Computed values

RPBE ΔSCF on r2SCAN+rVV10 geometries gives a Ru atom (in O3Ru; bonded to 3 O, and to Si and 2 Co of the surface) of reacted RuO4 (split into O3Ru (on Co and Si) and O (on Co and Si)) on bare CoSi2(111), ending in a Si-Co-Si trilayer (coverage 0.91 per nm²) (remark: not checked against measurements; other products may be lower; less sure for a transition metal in a compound) a core-level Ru 3d5/2 binding-energy shift (relative to Ru bonded to 4 O in gaseous RuO4, after adding the adsorbate-free surface's work function) of -9.88 eV.
r2SCAN ΔSCF on r2SCAN+rVV10 geometries gives a Ru atom (bonded to 4 C, and to 2 Si and 2 Ti of the surface) of intact adsorbed RuCp2 on bare TiSi2 (001) substrate (C54 phase) (surface concentration Γ = 0.64 nm⁻²) (remark: not checked against measurements; the thin slab distorts; the surface is metastable, as it has a lower form; partly dissociated, with a bond stretched by over 18%; a bond of the surface opens; less sure for a transition metal in a compound) a core-level Ru 3d5/2 binding-energy shift (relative to Ru bonded to 10 C in gaseous RuCp2, after adding the adsorbate-free surface's work function) of -2.76 eV, an initial-state part of the Ru 3d5/2 shift (relative to Ru bonded to 10 C in gaseous RuCp2, after adding the adsorbate-free surface's work function) of 0.21 eV and a final-state (screening) part of the Ru 3d5/2 shift (relative to Ru bonded to 10 C in gaseous RuCp2, after adding the adsorbate-free surface's work function) of -2.97 eV.